Calculated properties

r2SCAN+rVV10 run on bare, unpassivated (-111) surface of the monoclinic polymorph of HfO2, N atom (in C6H4N3; bonded to 2 N, and to Hf of the surface) of reacted benzotriazole (split into C6H4N3 (on Hf) and H (on O)), at a coverage of 0.76/nm² (remark: other products may be lower) finished: smallest bonded N–N distance = 1.30 angstrom, max. N-N bond distance = 1.37 angstrom, N(adsorbate)-Hf(surface) bond distance = 2.35 angstrom, vertical position with respect to the top non-H surface atom prior to adsorption = 1.1 angstrom